rev-vdW-DF2 predicts that SiH3SiH2SiH2 adsorbed on Si-terminated IrSi(011) (axes b < a < c) precovered with 4.4 PF3 per nm² (1.57 nm² cell) has a d_min(Si–Ir), adsorbate Si to surface Ir of 2.37 Å, a shortest Si_ads–Si_surf distance of 2.57 Å, a d_min(H–Si), adsorbate H to surface Si of 1.73 Å, a longest intra-adsorbate Si-H bond length of 1.60 Å and a r_max(Si–Si), adsorbate-internal bonds of 2.63 Å.